Q: What does RPBE give for B occupying an interstitial site at the coincidence-site-lattice (CSL) interface of tetragonal MoSi₂(110) and WC-structured TaN(0001) with N termination (one solute per 0.71 nm² of interface, lattice-matched at 4:9 surface cells with a 0.1° twist, mismatch strain of 2.8% and 2.5% taken up by TaN) (remark: not checked against measurements; an idealized interface, with no sites tried inside the TaN)?
A: The E_seg at the most stable site, relative to a bulk MoSi₂ interstitial site (negative = bound) is -2.46 eV.

Task: estimate the DFT-r2SCAN result for interstitial fluorine at the (103)/[010] symmetric tilt boundary in MoSi₂ (C11b structure) (area per solute atom of 0.99 nm²) (remark: not checked against measurements).
Answer: E_seg at the most stable site, relative to a bulk MoSi₂ interstitial site (negative = bound) -1.45 eV